compound, space group, system, method, remark, result
o-HfO₂(100) on a-SiO₂, -, Hf atom (bonded to 7 O at 2.00 to 2.30 Å; 3.0 Å from the defect's centre; 1.1 Å into the orthorhombic HfO2 from the interface) at interstitial H (charge +1; 1.4 Å into the amorphous SiO2 from the interface) in a stack, r2SCAN ΔSCF on HSE06 geometries, atoms' shifts narrowly missed their lab check; one small model of the interface; the frozen core made Hf's shifts 21% too large in test molecules, Hf 4f core-level binding-energy shift relative to the mean line inside the defect-free orthorhombic HfO₂ 0.70 eV
Hf₀.₅Zr₀.₅O₂ on Si(001) with an interfacial SiO₂ layer, -, Hf atom (bonded to 5 O at 1.91 to 2.21 Å and 1 H at 2.35 Å; bonded to the added H; 2.9 Å into the amorphous Hf0.5Zr0.5O2 from the SiO2/Hf0.5Zr0.5O2 interface nearest the channel's lower face) at interstitial H (charge -1; 4.7 Å into the amorphous Hf0.5Zr0.5O2 from the SiO2/Hf0.5Zr0.5O2 interface nearest the channel's lower face) in a stack, r2SCAN ΔSCF on HSE06 geometries, atoms' shifts narrowly missed their lab check; one small model of the interface; a final state kept from drawing electrons into an empty level; the frozen core made Hf's shifts 21% too large in test molecules, ΔEB(Hf 4f) referenced to the average line position inside the a-Hf₀.₅Zr₀.₅O₂ layer without the defect -0.10 eV
HfZrO4, Pc, "Al on Hf's site next to F on O's site, polar orthorhombic phase, Hf and Zr in alternate (001) planes, charge -2, on the O site with 2 Hf at 2.04 to 2.13 Å and 1 Zr at 2.17 Å, atom: Hf with 6 O at 2.01 to 2.25 Å and 1 F at 2.37 Å, 2.4 Å from the defect", PBEsol ΔSCF on r2SCAN geometries, "such values missed their lab check, which had only other elements; the frozen core may make Hf's shifts 10 to 20% too large; less sure, as charge may have moved towards the hole", "EB(Hf 4f) − EB(Hf 4f, perfect crystal) -0.37 eV"
monoclinic HfO2(001) between TiN(111) electrodes, -, Hf atom (bonded to 5 O at 2.05 to 2.22 Å; 2.1 Å from the defect's centre; 2.8 Å into the monoclinic HfO2(001) from the electrode's outer plane) at an O vacancy (4.5 Å into the monoclinic HfO2(001) from the electrode's outer plane) in a stack, PBEsol ΔSCF on r2SCAN geometries, "atoms' shifts narrowly missed their lab check; one small model of the interface; without the defect, a final state screened by an electron from the metal, up to 1 eV under the poorly screened one; a final state screened by an electron from the metal, up to 1 eV under the poorly screened one; the frozen core made Hf's shifts 21% too large in test molecules", "change in the same atom's Hf 4f binding energy on introducing the defect -0.36 eV; Hf 4f core-level shift in the initial-state approximation, with respect to the same atom in the absence of the defect -0.21 eV; screening part of the defect-induced Hf 4f core-level shift (same atom, with vs. without the defect) -0.15 eV"
o-Hf₀.₅Zr₀.₅O₂(100) on a-Al₂O₃, -, Hf atom (bonded to 6 O at 2.07 to 2.32 Å; 2.1 Å from the defect's centre; 1.1 Å into the orthorhombic Hf0.5Zr0.5O2 from the interface) at an O vacancy (charge 0; at the interface) in a stack, PBEsol ΔSCF on HSE06 geometries, atoms' shifts narrowly missed their lab check; one small model of the interface; the alloy is an ordered stand-in; the frozen core made Hf's shifts 21% too large in test molecules, "change in the same atom's Hf 4f binding energy on introducing the defect -0.73 eV; Hf 4f core-level shift in the initial-state approximation, with respect to the same atom in the absence of the defect -0.23 eV; screening part of the defect-induced Hf 4f core-level shift (same atom, with vs. without the defect) -0.50 eV"
monoclinic hafnia, P2₁/c, "Mg–C defect pair (Mg(Hf)–C(O)), charge -2, on the O site with 3 Hf at 2.04 to 2.14 Å, atom: Hf with 6 O at 2.13 to 2.19 Å and 1 C at 2.15 Å, 2.1 Å from the defect", PBEsol ΔSCF on r2SCAN geometries, "such values missed their lab check, which had only other elements; the frozen core may make Hf's shifts 10 to 20% too large", "EB(Hf 4f) − EB(Hf 4f, perfect crystal) -1.13 eV"
aluminum nitride, -, "Sc–Hf defect pair (Sc(Al)–Hf(Al)), charge +1, atom: Hf with 4 N at 2.01 to 2.04 Å, part of the defect", PBEsol ΔSCF on r2SCAN geometries, "such values missed their lab check, which had only other elements; the frozen core may make Hf's shifts 10 to 20% too large", ΔEB(Hf 4f) relative to Hf_Al (q = +1) -0.10 eV
a-HfO₂-coated a-InGa₃Zn₂O₈, -, Hf atom (bonded to 6 O at 2.00 to 2.25 Å; 2.6 Å from the defect's centre; 0.1 Å into the amorphous HfO2 from the interface) at an O vacancy (charge +2; 2.0 Å into the amorphous HfO2 from the interface) in a stack, PBEsol ΔSCF on HSE06 geometries, atoms' shifts narrowly missed their lab check; one small model of the interface; the frozen core made Hf's shifts 21% too large in test molecules, "change in the same atom's Hf 4f binding energy on introducing the defect 0.66 eV; Hf 4f core-level shift in the initial-state approximation, with respect to the same atom in the absence of the defect 0.71 eV; screening part of the defect-induced Hf 4f core-level shift (same atom, with vs. without the defect) -0.05 eV"
baddeleyite (zirconium dioxide), -, "Ti–Hf defect pair (Ti(Zr)–Hf(Zr)), charge 0, atom: Hf with 7 O at 2.06 to 2.24 Å, part of the defect", HSE06 ΔSCF on r2SCAN geometries, "such values missed their lab check, which had only other elements; the frozen core may make Hf's shifts 10 to 20% too large", ΔEB(Hf 4f) relative to Hf_Zr (q = 0) -0.05 eV
orthorhombic Hf0.5Zr0.5O2(100) on amorphous SiO2, -, Hf atom (bonded to 5 O at 1.94 to 2.16 Å; 2.3 Å from the defect's centre; 1.0 Å into the orthorhombic Hf0.5Zr0.5O2 from the interface) at an O vacancy (charge +2; 0.6 Å into the amorphous SiO2 from the interface) in a stack, r2SCAN ΔSCF on HSE06 geometries, atoms' shifts narrowly missed their lab check; one small model of the interface; the alloy is an ordered stand-in; includes a wider rearrangement of the stack; atoms move off their sites; the frozen core made Hf's shifts 21% too large in test molecules, Hf 4f core-level binding-energy shift relative to the mean line inside the defect-free orthorhombic Hf₀.₅Zr₀.₅O₂ 0.64 eV
HfO₂ on (001)-oriented Si, -, Hf atom (bonded to 5 O at 1.96 to 2.15 Å; 3.7 Å from the defect's centre; 2.3 Å into the amorphous HfO2 from the interface) at a Si vacancy (charge 0; 0.4 Å into the Si from the interface) in a stack, HSE06 ΔSCF, atoms' shifts narrowly missed their lab check; one small model of the interface; the frozen core made Hf's shifts 21% too large in test molecules, change in the same atom's Hf 4f binding energy on introducing the defect 0.40 eV
beta-gallium(III) oxide, C2/m, "Mg–Hf defect pair (Mg(Ga)–Hf(Ga)), charge 0, on the Ga site with 6 O at 1.94 to 2.07 Å, atom: Hf with 6 O at 1.97 to 2.19 Å, part of the defect", PBEsol ΔSCF on r2SCAN geometries, "such values missed their lab check, which had only other elements; the frozen core may make Hf's shifts 10 to 20% too large", ΔEB(Hf 4f) relative to Hf_Ga (q = +1) -0.51 eV
a-HfO₂-coated a-Al₂O₃, -, Hf atom (bonded to 1 H at 1.91 Å and 6 O at 2.04 to 2.19 Å; bonded to the added H; 3.3 Å into the amorphous HfO2 from the interface) at interstitial H (charge -1; 3.5 Å into the amorphous HfO2 from the interface) in a stack, HSE06 ΔSCF, atoms' shifts narrowly missed their lab check; one small model of the interface; includes a wider rearrangement of the stack; the frozen core made Hf's shifts 21% too large in test molecules, ΔEB(Hf 4f) referenced to the average line position inside the a-HfO₂ layer without the defect -0.59 eV
A-lanthana, -, "Zr–Hf defect pair (Zr(La)–Hf(La)), charge +2, on the O site with 4 La at 2.37 to 2.45 Å, atom: Hf with 6 O at 2.11 to 2.16 Å, part of the defect", HSE06 ΔSCF on r2SCAN geometries, "such values missed their lab check, which had only other elements; the frozen core may make Hf's shifts 10 to 20% too large", ΔEB(Hf 4f) relative to Hf_La (q = +1) 0.12 eV
m-HfO₂(010) sandwiched by W(110) electrodes, -, Hf atom (bonded to 5 O at 2.08 to 2.18 Å and 1 W at 3.15 Å; 4.3 Å from the defect's centre; 3.0 Å into the monoclinic HfO2(010) from the electrode's outer plane) at N on O's site (1.5 Å outside the electrode's outer plane) in a stack, r2SCAN ΔSCF, "atoms' shifts narrowly missed their lab check; one small model of the interface; atoms move off their sites; without the defect, a final state screened by an electron from the metal, up to 1 eV under the poorly screened one; a final state screened by an electron from the metal, up to 1 eV under the poorly screened one; the frozen core made Hf's shifts 21% too large in test molecules", change in the same atom's Hf 4f binding energy on introducing the defect -0.16 eV
a-HfO₂-coated a-In₂O₃, -, Hf atom (bonded to 5 O at 2.01 to 2.19 Å and 1 F at 2.11 Å; bonded to the added F; 5.7 Å into the amorphous HfO2 from the other interface) at an O vacancy with added F (charge +1; 5.5 Å into the amorphous HfO2 from the interface) in a stack, PBEsol ΔSCF on HSE06 geometries, atoms' shifts narrowly missed their lab check; one small model of the interface; the frozen core made Hf's shifts 21% too large in test molecules, "ΔEB(Hf 4f) referenced to the average line position inside the a-HfO₂ layer without the defect 0.44 eV; Hf 4f initial-state shift with respect to the average binding energy in the interior of the amorphous HfO₂ without the defect 0.42 eV; final-state term in ΔEB(Hf 4f), taking the interior mean of the defect-free amorphous HfO₂ as zero 0.02 eV"